{"compound": "bismuth aluminum gallium oxide Bi2AlGaO6", "space_group": "Cm", "method": "DFT (PBEsol)", "formation energy from the elements [eV atom⁻¹]": -1.87}
{"compound": "Ba4SnSiS8", "space_group": "Pm", "method": "optB86b-vdW", "remark": "doubtful: it includes the strain energy of another functional's geometry", "formation energy from the elements [eV atom⁻¹]": -1.72}
{"compound": "Ga4P2BiSb", "space_group": "P-4m2", "method": "r2SCAN+rVV10", "remark": "doubtful: it includes the strain energy of another functional's geometry", "formation energy from the elements [eV atom⁻¹]": -0.19}
{"compound": "cesium thorium tin sulfide Cs2ThSnS4", "space_group": "P2/m", "method": "PET-MAD-S 1.6 (machine-learned potential)", "formation energy from the elements [eV atom⁻¹]": -1.59}
{"compound": "ScCo3Al2", "space_group": "P4/mmm", "method": "DFT (PBEsol)", "formation energy from the elements [eV atom⁻¹]": -0.50}
{"compound": "AlGeSe", "space_group": "R-3m", "method": "PET-OMat-S+D3(BJ) (machine-learned potential)", "formation energy from the elements [eV atom⁻¹]": -0.46}
{"compound": "HfZrGe2As2", "space_group": "P4mm", "method": "DFT (PBEsol)", "formation energy from the elements [eV atom⁻¹]": -0.77}
{"compound": "Pb4HgS3Se2", "space_group": "I4mm", "method": "DFT (PBEsol)", "formation energy from the elements [eV atom⁻¹]": -0.44}
{"compound": "Mg-Pt compound Mg5Pt3", "space_group": "Cmmm", "method": "TM", "remark": "doubtful: it includes the strain energy of another functional's geometry", "formation energy from the elements [eV atom⁻¹]": -0.57}
{"compound": "strontium aluminum niobium oxide Sr2AlNbO6", "space_group": "P4/mmm", "method": "MACE-MPA-0 (machine-learned potential)", "formation energy from the elements [eV atom⁻¹]": -3.05}
{"compound": "Ag-Cu compound Ag2Cu", "space_group": "I4/mcm", "method": "rMS-RPBEl", "formation energy from the elements [eV atom⁻¹]": 0.11}
{"compound": "potassium gold hydride KAuH2", "space_group": "R-3m", "method": "RPA@r2SCAN", "formation energy from the elements [eV atom⁻¹]": -0.20}